Calculated properties

When Mo2 O11 P3 (C2, No. 5) is calculated with r2SCAN+U, the net moment is 0.00 μB/atom.

We ran r²SCAN on Al3 Ni1 Zr2 (R-3m, No. 166) and found that its net moment is 0.00 μB/atom.

We ran r²SCAN on C3 Cr4 V2 Zn3 (C2/c, No. 15) and found that its net moment is 0.00 μB/atom.

When Ga3 Hf2 Zr3 (P63/mcm, No. 193) is calculated with r²SCAN, the net moment is 0.00 μB/atom.

We ran r²SCAN on Cr1 S6 Ti2 Tl2 (P-1, No. 2) and found that its net moment is 0.00 μB/atom.

When Ba1 F8 Na2 Np1 (I-4m2, No. 119) is calculated with r2SCAN+U, the net moment is 0.25 μB/atom.

We ran r²SCAN on Co1 Na6 Se4 (P63mc, No. 186) and found that its net moment is 0.00 μB/atom.

We ran r2SCAN+rVV10 on Ba2RhN (P4/mmm) and found that its net moment is 0.12 μB/atom.

We ran r2SCAN+rVV10 on K2ScCrSe4 (P2/m) and found that its net moment is 0.00 μB/atom.

When Cu2 Gd1 Lu1 O2 Te2 (P4mm, No. 99) is calculated with r²SCAN, the net moment is 0.00 μB/atom.

We ran r2SCAN+rVV10 on Cr1 Ge1 Te4 (Imma, No. 74) and found that its net moment is 0.37 μB/atom.

When BaNiPuO6 (C2/c) is calculated with r2SCAN+U, the net moment is 0.00 μB/atom.

We ran r2SCAN+U on Na3 O4 Pu1 (Cmmm, No. 65) and found that its net moment is 0.00 μB/atom.

We ran r2SCAN+rVV10 on C2H12CuN8O8 (C2/c, No. 15) and found that its net moment is 0.03 μB/atom.

When Cr1 O15 P5 (Pc, No. 7) is calculated with r2SCAN+U+rVV10, the net moment is 0.00 μB/atom.

When Cl6 K1 Na1 Np1 (P-31c, No. 163) is calculated with r2SCAN+U, the net moment is 0.33 μB/atom.

We ran r2SCAN+rVV10 on Bi2 Cs2 Pu1 S6 (C2/m, No. 12) and found that its net moment is 0.00 μB/atom.

When VMn3Pd12 (P4/mmm) is calculated with r²SCAN, the net moment is 0.83 μB/atom.

We ran r²SCAN on Ti4Pd2In5 (P2/m) and found that its net moment is 0.00 μB/atom.

We ran r²SCAN on Rh2CrGa (I4/mmm) and found that its net moment is 0.00 μB/atom.

We ran r²SCAN on In6 La11 Si4 (I4/mmm, No. 139) and found that its net moment is 0.06 μB/atom.

When Na1 O8 Pu1 S2 (I-4, No. 82) is calculated with r²SCAN, the net moment is 0.42 μB/atom.

We ran r²SCAN on Ag2 Ca8 Ga1 (Cm, No. 8) and found that its net moment is 0.00 μB/atom.

We ran r²SCAN on La7 Zr1 (Fm-3m, No. 225) and found that its net moment is 0.00 μB/atom.

When Fe4 Ga1 Y1 (F-43m, No. 216) is calculated with r²SCAN, the net moment is 1.62 μB/atom.

We ran r²SCAN on Ga2 La1 Mn6 Sn4 (P6/mmm, No. 191) and found that its net moment is 0.00 μB/atom.

When Ca4 Pd1 Sn1 (C2/c, No. 15) is calculated with r²SCAN, the net moment is 0.05 μB/atom.

When sarcopside-type Co3(PO4)2 (P21/c) is calculated with r2SCAN+U, the net moment is 0.23 μB/atom.

We ran r²SCAN on ordered TiMnRhGa0.5Al0.5 (P-4m2, No. 115) and found that its net moment is 0.00 μB/atom.

When Ce2 S5 Si1 (P21/c, No. 14) is calculated with r²SCAN, the net moment is 0.06 μB/atom.

We ran r²SCAN on Co2 Cu1 La6 (Immm, No. 71) and found that its net moment is 0.00 μB/atom.

When CsCuRhBr6 (C2) is calculated with r2SCAN+rVV10, the net moment is 0.11 μB/atom.